First-principles data

Within r2SCAN meta-GGA, Zr6RhPt in I4/mmm is found to have an EFG tensor eigenvalue Vzz for Rh of -6.06 ×10²¹ V/m² and an asymmetry parameter of the electric field gradient at Rh of 0.00.

monoclinic BaCa3Ni2 in C2/m was studied in r²SCAN+rVV10, where its elastic constant C44 equals 13.4 GPa, its elastic constant C55 equals 11.0 GPa, its elastic constant C66 equals 11.1 GPa, its elastic constant C15 equals 6.5 GPa, its elastic constant C25 equals -1.5 GPa and its elastic constant C35 equals 2.6 GPa.